First-principles data

Calculations on cubic diamond (C) with DFT (PBEsol) yield a relative total energy (C2/m phase taken as zero) of -216.8 meV per atom.